r2SCAN on HSE06 geometries gives a complex of a B dopant on an Al site and a Ga dopant on an Al site in aluminium nitride (charge +1, spin 1/2, about C1 symmetry, nucleus: Al with 4 N at 1.87 to 1.90 Å, 1.9 Å from the atom with the most spin) (remark: the isotropic part lacks core polarization) an a_iso(²⁷Al) of -25.4 MHz and a ²⁷Al anisotropic hyperfine constant b (A∥ = a + 2b) of 1.18 MHz.